Simulation summary

wurtzite AlN, Ga–Ga complex (Ga(Al)–Ga(Al)), charge 0, atom: N with 2 Al at 1.87 Å and 2 Ga at 1.94 to 1.95 Å, 1.9 Å from the defect by r2SCAN ΔSCF (remark: such values missed their lab check) => ΔBE(N 1s) vs. defect-free bulk 0.10 eV, N 1s BE shift due to initial-state effects, relative to the perfect lattice 0.37 eV, core-hole screening component of the nitrogen 1s XPS chemical shift vs. the defect-free crystal -0.27 eV
amorphous Ga-Zn oxide (Ga:Zn = 1:1), O atom (bonded to 1 Ga and 2 Zn; 3.93 Å from the defect) at an O vacancy (charge +2; the missing O was bonded to 2 Ga and 1 Zn; nearest metals Ga at 2.0 Å, Ga at 2.1 Å, Zn at 2.1 Å, Ga at 2.2 Å and Ga at 3.2 Å) by r2SCAN meta-GGA (remark: not checked against measurements; a learned potential made the glass; includes a lasting rearrangement of the glass; without the cell's charged background, about 0.2 eV higher per unit of positive charge; with the core hole its sign may differ) => ΔEB(O 1s, initial state) with respect to the pristine-film O average -0.07 eV, ΔEB(O 1s, initial state) with respect to the same site in the defect-free cell 0.30 eV
bare (111)-oriented platinum surface, ordered monolayer of the sulfonic acid C6H6O3S (R-SO3H → RSO3* + ½ H2, R = phenyl) by optB88-vdW on rev-vdW-DF2 geometries (remark: not checked against measurements; a small difference, which magnifies errors; at one density or more, includes a rearrangement of the surface) => ΔE per added molecule (3.75 → 4.28 molecules/nm², ΔE < 0 favorable) -1.5 eV, ΔE per added molecule (4.28 → 5.00 molecules/nm², ΔE < 0 favorable) -1.5 eV
monoclinic HfO2, S–Ca complex (S(O)–Ca(Hf)), charge +1, spin 1/2, on the O site with 3 Hf at a mean 2.08 Å, about C1 symmetry, nucleus: S with 1 O at 1.64 Å, 2 Hf at 2.50 to 2.60 Å and 1 Ca at 2.68 Å, part of the defect and with the most spin by HSE06 hybrid DFT (remark: this charge is never the stable one; the isotropic part lacks core polarization) => isotropic hyperfine parameter a for ³³S 178 MHz, dipolar part T of the ³³S hyperfine tensor (A∥ = A_iso + 2T) 52.2 MHz
V_Ga near the interface of Si3N4 on the polar faces of Al0.25Ga0.75N, interface 1, metal-polar (0001) surface of Al0.25Ga0.75N adjoining Si3N4: site 3.2 Å within Al0.25Ga0.75N, bonded to 4 N by HISS (remark: one site in one model; a metastable level in HSE06; a broken-symmetry spin state; the same calculation in HSE06 missed its lab check) => thermodynamic charge-state transition energy (+1/0) from the valence band top of Al0.25Ga0.75N 1.48 eV
HfSiO4 in I41/amd, Ni on Hf's site, net spin 2 μB at charge -2 and 1 μB at charge -3 by HSE06 hybrid DFT (remark: such values missed their lab check) => Franck–Condon energy EFC in final charge state -2, from the ground-state geometry of initial charge state -3 1.05 eV, Huang–Rhys factor in charge state -2, starting from the geometry of charge state -3 24, effective phonon energy at charge -2, -2/-3 configuration coordinate 36 meV, Franck–Condon energy EFC in final charge state -3, from the ground-state geometry of initial charge state -2 1.15 eV, Huang–Rhys factor in charge state -3, starting from the geometry of charge state -2 35, effective phonon energy at charge -3, -2/-3 configuration coordinate 27 meV
5-atom zinc nucleus on the clean MgO(100) surface, unreacted with the surface by r2SCAN+rVV10 (remark: this method missed its lab check; a larger cell may hold a lower, longer shape) => relative energy of the upright or heaped isomer with respect to the flat-lying isomer -0.14 eV
glassy La2Hf2O7, reaction La-O + NH3 → La-NH2 + H-O of one molecule with one La-O bond, attack at the La of one LaO6 unit, on a typical 2.57 Å bond whose leaving O is shared by 4 La at 97°, 98° and 146° to it by r2SCAN+rVV10 (remark: a learned potential made the glass; the attacked bond doesn't fully break) => calculated product-state energy gap of the cell at the Gamma point 3.39 eV
Janus monolayer NbOClI of NbOI2 type with Cl on top and I on the bottom, uniform polarization reversal at fixed lattice by DFT (PBEsol) (remark: not checked against measurements) => switching energy barrier 4.82 meV per 8-atom cell
H adatom on Si-terminated IrSi(011) (axes b < a < c) at an Si precoverage of 7.6 nm⁻², supercell area of 1.57 nm² by rev-vdW-DF2 => q_ads (Bader) -0.63 e, ΔΦ_ads -0.05 eV, largest harmonic frequency of the adsorbed species 2062 cm^-1
surface-hydroxylated m-ZrO2(-111) (4.5 OH_br/nm²), N atom (bonded to 2 C and Hf, and to Zr of the surface; one of 2 alike) of intact adsorbed Hf(NMe2)4, adsorbed at an areal density of 0.75/nm² by r2SCAN ΔSCF on r2SCAN+rVV10 geometries (remark: not checked against measurements; a bond of the surface opens) => core-level shift (CLS) of N 1s referenced to the N atom with 2 C and one Hf as nearest neighbors in an isolated Hf(NMe2)4 molecule -0.55 eV, initial-state component of the N 1s XPS chemical shift with respect to N bonded to 2 C and Hf in gaseous tetrakis(dimethylamido)hafnium 0.65 eV, electronic relaxation contribution to the nitrogen 1s core-electron binding energy shift relative to N bound to 2 C and Hf in gas-phase Hf[N(CH3)2]4 -1.20 eV
reaction of NH2OH, via its O atom, with the In2O3 cluster model In(OH)2(H2O)-OIn(OH)2(H2O) that breaks the In–O bond in aqueous solution, extra explicit waters: 3, etchant: 1 M, path: new group binds to the metal first by ωB97M-V/SMD//B3LYP-D4 (remark: this method missed its lab check; in ωB97M-V/SMD it lies below a neighboring minimum, so is no barrier from that side; includes the metal's uptake of water; the metal may hold too few waters; forms with a further bridge, which can be much lower, were left out) => free energy of the third transition state (In-O bond breaking) with respect to the isolated reactants at 25 °C -27.4 kJ/mol
quartz (SiO2) in P3_221, substitutional Cd impurity at the Si site, charge +1, spin 3/2, about C1 symmetry, nucleus: Cd with 5 O at 2.02 to 2.49 Å, part of the defect, 3.08 Å from the atom with the most spin by HSE06 hybrid DFT (remark: a lower, rearranged state exists) => ∫(ρ↑ − ρ↓) dV over the atom's Voronoi cell 0.002 electrons, local s-channel spin population (PAW-sphere projection) -0.006 electrons, p-projected spin magnetization within the atom's PAW sphere -0.007 electrons, d contribution to the site's PAW-sphere spin magnetisation 0.011 electrons, f-electron spin density integrated over the atomic PAW sphere 0.001 electrons
amorphous 2:3:1 indium-gallium-zinc oxide, In atom (bonded to 6 O at 2.09 to 2.36 Å), no defects, quench #3 by r2SCAN meta-GGA (remark: such values missed their lab check, which had only other elements; a learned potential made the glass) => quadrupole coupling constant C_Q of ¹¹⁵In -88 MHz, quadrupolar asymmetry 0.77
reaction Ru(EtCp)* → Ru* + (EtCp)* on Al/Ru-terminated RuAl(110) by r2SCAN+rVV10//rev-vdW-DF2 (remark: this method puts whole depositions too far uphill; the slab's lower magnetic state isn't used) => reaction energy for separately adsorbed reactants and products 0.97 eV
unpassivated InAs(110) surface, etch step CH3Cl(g) → CH3 (on 1 As) + Cl (on 1 In) (CH3Cl breaking its C-Cl bond), cell area 1.57 nm² by HSE06-D3(BJ)//r2SCAN+rVV10 (remark: its k-points omit Γ, so the gap may be too wide) => calculated thin-slab bandgap (before the etch step, surface states included) 1.99 eV, energy of the highest occupied state of the initial slab, referenced to vacuum -5.54 eV, energy of the lowest unoccupied state of the initial slab, referenced to vacuum -3.55 eV, calculated band gap of the thin slab at the transition state, including surface states 2.01 eV, calculated electronic band gap of the product-adsorbed thin slab, with surface states included 1.99 eV
amorphous 1:1:4 indium-gallium-zinc oxide, Zn atom (with a share of the trapped electrons; neighbours O at 1.96, 1.99 and 2.04 Å; nearest metal Zn at 2.48 Å; 2.11 Å from the defect) at an O vacancy with one H 3.8 Å away (charge -1; as H on metal; the missing O was bonded to 1 In, 1 Ga and 2 Zn; the metals nearest to the vacant site are Zn at 1.6 Å, In at 1.6 Å, Zn at 2.1 Å, Zn at 2.4 Å and Ga at 2.9 Å) by LAK ΔSCF on r2SCAN geometries (remark: not checked against measurements; a learned potential made the glass; it may ionize in a larger cell; metals trap two of the electrons, and in HSE06 such forms are almost never as stable as charge +1; without the cell's charged background, about 0.2 eV higher per unit of positive charge) => Zn 2p core-level shift (CLS) from the mean Zn binding energy in the pristine film -0.04 eV
bare (111)-oriented aluminum surface, B atom (in BCl2; bonded to 2 Cl, and to 2 Al of the surface) of the adsorbed product of the step BCl3 → BCl2* + Cl*, adsorbed at an areal density of 0.91/nm² by PBEsol ΔSCF on r2SCAN+rVV10 geometries (remark: not checked against measurements; the product may have lower forms) => B 1s BE shift from B with 3 bonded Cl neighbors in BCl3 vapor (WF of the adsorbate-free surface added) -5.94 eV
gas-phase dissociative electron attachment e⁻ + Pt(MeCp)HMe2 → Pt(MeCp)Me2⁻ + H by ωB97M-V//ωB97X-D3(BJ) (remark: not checked against measurements) => thermochemical threshold Eth(0 K) 1.27 eV
ZrSiO4 in I41/amd, La on Zr's site next to N on O's site, in its lowest form at each charge by HSE06 hybrid DFT (remark: the spin is unsure; the supercell may bias an open shell's anisotropy; not checked against measurements) => lowest principal elastic dipole moment at charge 0 (positive sign: defect expands the lattice) 24.9 eV, intermediate eigenvalue of the elastic dipole tensor in charge state 0 (positive for lattice expansion) 27.4 eV, largest principal value of the elastic dipole tensor in charge state 0 (positive for lattice expansion) 31.3 eV
amorphous 3:2:1 indium-gallium-zinc oxide, O atom (neighbours Ga at 1.81 Å (which has 4 O), Zn at 1.92 Å (4 O), In at 2.07 Å (5 O)), quenched sample no. 2, free of defects, convolved with a 1 eV broadening function, energies calibrated on the observed peak of ZnO by LAK with a full core hole on r2SCAN geometries (remark: not checked against measurements; a learned potential made the glass) => cross section at the 1st of 3 maxima in the O K-edge NEXAFS spectrum 0.85 Mb, oxygen K-edge photoabsorption cross section at peak 2 of 3 1.06 Mb, photoabsorption cross-section σ at the 3rd of 3 O K-edge peaks 0.45 Mb
peracetic acid oxidation of the Si–H bond of the Si model cluster SiH(SiH3)(OH)–H in aqueous solution, explicit solvation by 3 extra waters, 1 molar etchant, oxidation in more than one elementary step by r2SCAN-D4/SMD//B3LYP-D4 (remark: this method missed its lab check; the change with temperature is unreliable) => base-10 logarithm of the per-bond Eyring rate in s⁻¹ at 80 °C and an etchant concentration of 1 mol L⁻¹ 2.0
amorphous InZnO_x (In/Zn = 1/5), Zn atom (bonded to 4 O; 3.65 Å from the defect) at an O vacancy holding one H (charge -1; as H on metal; the missing O was bonded to 4 Zn; nearest metals Zn at 1.9 Å, Zn at 1.9 Å, Zn at 2.0 Å, Zn at 2.5 Å and In at 3.0 Å) by r2SCAN meta-GGA (remark: such values missed their lab check; a learned potential made the glass; it may ionize in a larger cell; metals trap two of the electrons, and in HSE06 such forms are almost never as stable as charge +1) => zinc-67 quadrupolar coupling C_Q 15.6 MHz, quadrupolar asymmetry 0.74
reactant complex of the gas-phase protolysis Ni(tmeda)Cl2 + HN(CH3)2 → Ni(N(CH3)2)(tmeda)Cl + HCl, triplet; tmeda: tetramethylethylenediamine by ωB97M-V//ωB97X-D3(BJ) (ωB97X-V for some structures) (remark: not checked against measurements) => ΔH_298 with respect to the isolated reactants -79.7 kJ/mol